DFT results

* S4TiZr (space group P2/m, No. 10), two-dimensional (2D) nanosheet, 2-layer: HSE06+D3 E_vac − E_VBM 6.67 eV